Calculated properties

| compound | space group | method | calculated Eg (incl. any SOC shift) − STH level depth [eV] |
|---|---|---|---|
| ScInF6 | R-3 | derived from HSE06, and from the study of self-trapping (r2SCAN, with the carrier's self-interaction removed), with any spin-orbit correction | 3.90 |